Calculated properties

1. K2Cr2Al2O7 (P-3m1, #164): PBE+U lattice constant a 5.869 Å, lattice constant c 8.762 Å
2. zinc-blende BP (F-43m), -1.5% uniaxial strain along [111]: PET-OMat-S (machine-learned potential) energy relative to the unstrained cell 3.253 meV/atom, uniaxial stress, positive in tension -5.840 GPa